crystal  system  theory  remark  result
t-ZrO₂ (001) slab in vacuum (P42/nmc, 4 cation layers)  indexed on a 3.6 × 3.6 × 5.2 Å cell, in-plane lattice relaxed, with areas as cut, bare  r2SCAN on r2SCAN+rVV10 geometries  not checked against measurements; the film left that phase as it relaxed, and what it became depends on the search  excess energy per surface area (mean of both faces, relative to the crystal) 0.939 J/m²; energy relative to the bulk monoclinic (P21/c) phase 458.3 meV per cation; magnitude of the difference between its faces' vacuum levels 0.00 eV
slab model of the orthorhombic Pca21 HfO₂ (001) surface (free-standing, 6 cation layers)  polar axis c, in-plane lattice relaxed, with areas as cut, bare, faces named by its polarization as cut  r2SCAN+rVV10  not checked against measurements; the film left that phase as it relaxed, and what it became depends on the search  excess energy per surface area (mean of both faces, relative to the crystal) 1.666 J/m²; energy relative to the bulk monoclinic (P21/c) phase 498.9 meV per cation; vacuum level at the polarization's positive face minus that at its negative face 0.00 eV